Simulation summary

Rb2ThO3 (C2/m)
functional: r2SCAN
magnetic moment: 0.00 μB/atom

triclinic Rb₂At₆IBr (P1, #1)
functional: HSE06
computed least direct gap: 2.20 eV

skutterudite CoAs₃
functional: r2SCAN
magnetic moment: 0.00 μB/atom

rhombohedral Pb₅Po₃Se₂ (R3̄m, #166)
functional: r2SCAN+rVV10
magnetic moment: 0.00 μB/atom